crystal	space group	functional	volume [Å³ per atom]
Y2GeTe7	Cmmm	optB86b-vdW	29.5
PdPo	P63/mmc	r2SCAN	23.5